Calculated properties

When (benzene)(1,3-cyclohexadiene)ruthenium adsorbed on amorphous SiO2 with 4.1 OH per nm² (coverage 0.69 per nm², intact) is calculated with r2SCAN+rVV10 (remark: one small patch, and a learned potential made the glass; the surface is metastable, as it has a lower form), the closest-contact distance between adsorbate Ru and surface H atoms not bonded to each other is 2.70 Å and the largest adsorption-induced change in Ru-C bond length is 0.039 Å.

When tricarbonyl(1,3-cyclohexadiene)ruthenium adsorbed on amorphous Si2N2O with 1.7 NH2, 3.4 OH and 3.4 NH per nm² (coverage 0.85 per nm², intact) is calculated with r2SCAN+rVV10 (remark: one small patch, and a learned potential made the glass; the surface is metastable, as it has a lower form), the closest-contact distance between adsorbate Ru and surface H atoms not bonded to each other is 2.96 Å and the largest adsorption-induced change in Ru-C bond length is 0.012 Å.

We ran r2SCAN+rVV10 on RuCp2 adsorbed on Ge(100)-(2×1), with one OH and one H on each dimer, and every OH on the same side of the row (coverage 0.78 per nm², intact) and found that its closest-contact distance between adsorbate Ru and surface H atoms not bonded to each other is 2.53 Å and its largest adsorption-induced change in Ru-C bond length is 0.015 Å.